{"compound": "gas-phase reaction V(iPr)4 → V(iPr)3 + iPr", "method": "a collision-limit estimate on ωB97M(2)//PBE0-D3(BJ)", "remark": "not checked against measurements", "upper limit of log10 k∞ (k∞ in s⁻¹) at 200 °C": -2.6, "upper limit of log10 k∞ (k∞ in s⁻¹) at 300 °C": 1.3, "upper limit of log10 k∞ (k∞ in s⁻¹) at 400 °C": 4.1}
{"compound": "cubic CsHgCl3", "space_group": "Pm-3m", "system": "DFT-r2SCAN optimised crystal structure", "method": "PBEsol + Boltzmann transport with a constant relaxation time", "remark": "the same calculation in r2SCAN missed its lab check on Hall coefficients for a constant mean free path; without dispersion, so weakly bound layers or chains may lie too far apart; its Fermi surface is small, so slight doping could change this greatly; it has a gap, or nearly one, in some functional, so may be no metal; may not be converged", "normal Hall coefficient at 295 K (low field, negative for n-type conduction) [×10⁻¹⁰ m³/C]": -164}